Computed values

compound	symmetry	system	theory	remark	result
AlN	-	Pt_i, at the energy minimum of the migration path	DFT (PBEsol)	not checked against measurements	lowest principal value of the elastic dipole (positive if it expands the crystal) (charge 0) 18.6 eV; middle principal value of the elastic dipole (positive if it expands the crystal) (charge 0) 19.0 eV; highest principal value of the elastic dipole (positive if it expands the crystal) (charge 0) 33.0 eV
Cu	Fm-3m	Ti on Cu's site next to a vacancy of Cu, in the lowest form on its migration path	DFT (r2SCAN)	a rival form or path lies close; the same calculation in PBEsol missed its lab check	lowest principal value of the elastic dipole (positive if it expands the crystal) -1.6 eV; middle principal value of the elastic dipole (positive if it expands the crystal) 1.0 eV; highest principal value of the elastic dipole (positive if it expands the crystal) 2.0 eV
α-Al2O3	-	V_Al–H_i complex, ground-state configuration in each charge state	HSEsol	the supercell may bias an open shell's anisotropy; not checked against measurements	lowest principal value of the elastic dipole (positive if it expands the crystal) (charge -1, Fermi level at the valence band top) 2.8 eV; middle principal value of the elastic dipole (positive if it expands the crystal) (charge -1, Fermi level at the valence band top) 5.8 eV; highest principal value of the elastic dipole (positive if it expands the crystal) (charge -1, Fermi level at the valence band top) 7.9 eV
β-Ga2O3	-	Mn_Ga, ground-state configuration in each charge state	DD-r2SCAN	the supercell may bias an open shell's anisotropy; not checked against measurements	lowest principal value of the elastic dipole (positive if it expands the crystal) (charge -1, Fermi level at the valence band top) 7.3 eV; middle principal value of the elastic dipole (positive if it expands the crystal) (charge -1, Fermi level at the valence band top) 8.6 eV; highest principal value of the elastic dipole (positive if it expands the crystal) (charge -1, Fermi level at the valence band top) 10.6 eV
cubic Y2O3	Ia-3	B on Y's site next to a vacancy of Y, in the lowest form on its migration path	hybrid DFT (HSE06)	a rival form or path lies close; not checked against measurements	lowest principal value of the elastic dipole (positive if it expands the crystal) (charge -3, Fermi level at the valence band top) -2.3 eV; middle principal value of the elastic dipole (positive if it expands the crystal) (charge -3, Fermi level at the valence band top) 4.2 eV; highest principal value of the elastic dipole (positive if it expands the crystal) (charge -3, Fermi level at the valence band top) 23.1 eV
4H-SiC	P63mc	As_Si, ground-state configuration in each charge state	hybrid DFT (HSE06)	not checked against measurements	lowest principal value of the elastic dipole (positive if it expands the crystal) (charge +1, Fermi level at the valence band top) 0.1 eV; middle principal value of the elastic dipole (positive if it expands the crystal) (charge +1, Fermi level at the valence band top) 4.0 eV; highest principal value of the elastic dipole (positive if it expands the crystal) (charge +1, Fermi level at the valence band top) 4.0 eV
MnP-type NiSi	-	Ge_Si–V_Si complex, at the energy minimum of the migration path	DFT (r2SCAN)	a rival form or path lies close; not checked against measurements	lowest principal value of the elastic dipole (positive if it expands the crystal) -6.5 eV; middle principal value of the elastic dipole (positive if it expands the crystal) -4.1 eV; highest principal value of the elastic dipole (positive if it expands the crystal) 2.5 eV
HfSiO4	I41/amd	B_i, at the energy minimum of the migration path	DFT (PBEsol)	not checked against measurements	lowest principal value of the elastic dipole (positive if it expands the crystal) (charge +3, Fermi level at the valence band top) 3.5 eV; middle principal value of the elastic dipole (positive if it expands the crystal) (charge +3, Fermi level at the valence band top) 8.0 eV; highest principal value of the elastic dipole (positive if it expands the crystal) (charge +3, Fermi level at the valence band top) 12.4 eV
C54 TiSi2	-	Mg_Ti	DFT (PBEsol)	not checked against measurements	lowest principal value of the elastic dipole (positive if it expands the crystal) 2.6 eV; middle principal value of the elastic dipole (positive if it expands the crystal) 4.5 eV; highest principal value of the elastic dipole (positive if it expands the crystal) 9.1 eV
bixbyite In2O3	-	N_O–V_In complex, ground-state configuration in each charge state	DFT (r2SCAN)	the supercell may bias an open shell's anisotropy; not checked against measurements	lowest principal value of the elastic dipole (positive if it expands the crystal) (charge 0) -3.0 eV; middle principal value of the elastic dipole (positive if it expands the crystal) (charge 0) 4.7 eV; highest principal value of the elastic dipole (positive if it expands the crystal) (charge 0) 5.5 eV
sinoite (Si2N2O)	-	Mg_i, at the energy minimum of the migration path	DFT (r2SCAN)	not checked against measurements	lowest principal value of the elastic dipole (positive if it expands the crystal) (charge +2, Fermi level at the valence band top) -11.6 eV; middle principal value of the elastic dipole (positive if it expands the crystal) (charge +2, Fermi level at the valence band top) -11.5 eV; highest principal value of the elastic dipole (positive if it expands the crystal) (charge +2, Fermi level at the valence band top) -9.5 eV
c-BAs	-	As_B–H_i complex, ground-state configuration in each charge state	hybrid DFT (HSE06)	not checked against measurements	lowest principal value of the elastic dipole (positive if it expands the crystal) (charge +1, Fermi level at the valence band top) 17.0 eV; middle principal value of the elastic dipole (positive if it expands the crystal) (charge +1, Fermi level at the valence band top) 17.0 eV; highest principal value of the elastic dipole (positive if it expands the crystal) (charge +1, Fermi level at the valence band top) 21.5 eV
GaN	-	Ru_i, at the energy minimum of the migration path	hybrid DFT (HSE06)	not checked against measurements	lowest principal value of the elastic dipole (positive if it expands the crystal) (charge +2, Fermi level at the valence band top) 7.9 eV; middle principal value of the elastic dipole (positive if it expands the crystal) (charge +2, Fermi level at the valence band top) 20.7 eV; highest principal value of the elastic dipole (positive if it expands the crystal) (charge +2, Fermi level at the valence band top) 20.7 eV
InGaZnO4	P2/m	V_O–V_Zn complex, cation-ordered phase, lowest-total-energy configuration at each defect charge	HSEsol	the supercell may bias an open shell's anisotropy; not checked against measurements	lowest principal value of the elastic dipole (positive if it expands the crystal) (charge +1, Fermi level at the valence band top) -2.2 eV; middle principal value of the elastic dipole (positive if it expands the crystal) (charge +1, Fermi level at the valence band top) 1.5 eV; highest principal value of the elastic dipole (positive if it expands the crystal) (charge +1, Fermi level at the valence band top) 6.8 eV
rutile SnO2	P42/mnm	F on O's site next to a vacancy of Sn, in its lowest form at each charge	DFT (r2SCAN)	the supercell may bias an open shell's anisotropy; not checked against measurements	lowest principal value of the elastic dipole (positive if it expands the crystal) (charge -2, Fermi level at the valence band top) 2.6 eV; middle principal value of the elastic dipole (positive if it expands the crystal) (charge -2, Fermi level at the valence band top) 6.6 eV; highest principal value of the elastic dipole (positive if it expands the crystal) (charge -2, Fermi level at the valence band top) 14.3 eV
ordered Hf0.5Zr0.5O2	Pc	Al_Hf–C_O complex, ordered alloy, ground-state structure in each charge state	DFT (r2SCAN)	not checked against measurements	lowest principal value of the elastic dipole (positive if it expands the crystal) (charge +3, Fermi level at the valence band top) 1.7 eV; middle principal value of the elastic dipole (positive if it expands the crystal) (charge +3, Fermi level at the valence band top) 6.8 eV; highest principal value of the elastic dipole (positive if it expands the crystal) (charge +3, Fermi level at the valence band top) 10.3 eV
TiN	-	F_N–V_N complex, at the energy minimum of the migration path	DFT (PBEsol)	a rival form or path lies close; not checked against measurements	lowest principal value of the elastic dipole (positive if it expands the crystal) 5.8 eV; middle principal value of the elastic dipole (positive if it expands the crystal) 7.0 eV; highest principal value of the elastic dipole (positive if it expands the crystal) 8.2 eV
monoclinic HfO2	-	Te_O, ground-state configuration in each charge state	DD-r2SCAN	not checked against measurements	lowest principal value of the elastic dipole (positive if it expands the crystal) (charge +2, Fermi level at the valence band top) 13.1 eV; middle principal value of the elastic dipole (positive if it expands the crystal) (charge +2, Fermi level at the valence band top) 20.6 eV; highest principal value of the elastic dipole (positive if it expands the crystal) (charge +2, Fermi level at the valence band top) 31.8 eV
B20 CoSi	-	Sn_Si	DFT (PBEsol)	not checked against measurements	lowest principal value of the elastic dipole (positive if it expands the crystal) 12.9 eV; middle principal value of the elastic dipole (positive if it expands the crystal) 12.9 eV; highest principal value of the elastic dipole (positive if it expands the crystal) 17.4 eV
Si	-	Ir_Si, ground-state configuration in each charge state	DD-r2SCAN	the spin is unsure	lowest principal value of the elastic dipole (positive if it expands the crystal) (charge -1, Fermi level at the valence band top) -8.0 eV; middle principal value of the elastic dipole (positive if it expands the crystal) (charge -1, Fermi level at the valence band top) -7.0 eV; highest principal value of the elastic dipole (positive if it expands the crystal) (charge -1, Fermi level at the valence band top) 7.8 eV
InP	-	N_P–H_i complex, ground-state configuration in each charge state	DD-r2SCAN	-	lowest principal value of the elastic dipole (positive if it expands the crystal) (charge 0) -6.5 eV; middle principal value of the elastic dipole (positive if it expands the crystal) (charge 0) -6.5 eV; highest principal value of the elastic dipole (positive if it expands the crystal) (charge 0) 4.3 eV
BN	F-43m	V_N, ground-state configuration in each charge state	DFT (r2SCAN)	not checked against measurements	lowest principal value of the elastic dipole (positive if it expands the crystal) (charge -1, Fermi level at the valence band top) -12.8 eV; middle principal value of the elastic dipole (positive if it expands the crystal) (charge -1, Fermi level at the valence band top) -12.8 eV; highest principal value of the elastic dipole (positive if it expands the crystal) (charge -1, Fermi level at the valence band top) 19.2 eV
zircon-type ZrSiO4	-	As_i, at the energy minimum of the migration path	hybrid DFT (HSE06)	a rival form or path lies close; not checked against measurements	lowest principal value of the elastic dipole (positive if it expands the crystal) (charge -1, Fermi level at the valence band top) 18.5 eV; middle principal value of the elastic dipole (positive if it expands the crystal) (charge -1, Fermi level at the valence band top) 21.4 eV; highest principal value of the elastic dipole (positive if it expands the crystal) (charge -1, Fermi level at the valence band top) 27.3 eV
CuAu-I ordered InGaAs2	P-4m2	Si on Ga's site, an ordered alloy, in its lowest form at each charge	DD-r2SCAN	not checked against measurements	lowest principal value of the elastic dipole (positive if it expands the crystal) (charge +1, Fermi level at the valence band top) -2.3 eV; middle principal value of the elastic dipole (positive if it expands the crystal) (charge +1, Fermi level at the valence band top) -0.1 eV; highest principal value of the elastic dipole (positive if it expands the crystal) (charge +1, Fermi level at the valence band top) -0.1 eV